At the revTPSS level, Sc2TaC2N (P-3m1, trigonal) shows a cell volume per atom of 12 Å^3/atom.

According to HSE06+D3, GaAsHI (Pmn2_1, orthorhombic) has a cell volume per atom of 24 Å^3/atom.